Simulation summary

Q: What does hybrid DFT (HSE06) give for interstitial silver in wurtzite GaN (space group P6_3mc, #186) (charge +2, spin 1/2, about Cs symmetry, nucleus: N with 4 Ga at 1.94 to 1.95 Å, 2.76 Å from the atom with the most spin)?
A: The principal component of A(¹⁴N) with the smallest absolute value is 3.96 MHz, the intermediate-magnitude principal value of the ¹⁴N hyperfine tensor is 4.00 MHz, the principal ¹⁴N hyperfine coupling constant of largest magnitude is 13.4 MHz and the core contribution to A_iso(¹⁴N) is -3.00 MHz.

Task: estimate the hybrid DFT (HSE06) result for a complex of a substitutional zirconium impurity at the aluminum site and a native nitrogen interstitial in 2H-AlN (charge -1, spin 1/2, about C1 symmetry, nucleus: N with 2 Al at 1.78 to 1.89 Å and 1 Zr at 2.04 Å, part of the defect and with the most spin) (remark: this charge is never the stable one).
Answer: principal component of A(¹⁴N) with the smallest absolute value 5.52 MHz, intermediate-magnitude principal value of the ¹⁴N hyperfine tensor 5.60 MHz, principal ¹⁴N hyperfine coupling constant of largest magnitude 68.9 MHz and core contribution to A_iso(¹⁴N) -21.4 MHz